We ran r²SCAN on LaIr4Zn [P-6m2] and found that its C_abs/V of a small sphere in water (400–700 nm) is 13 μm²/μm³ and its C_abs/V of a small sphere in water (700–1350 nm) is 3.7 μm²/μm³.

When ScW2Tc3 [P4/mmm] is calculated with r²SCAN, the C_abs/V of a small sphere in water (400–700 nm) is 6.7 μm²/μm³ and the C_abs/V of a small sphere in water (700–1350 nm) is 2.8 μm²/μm³.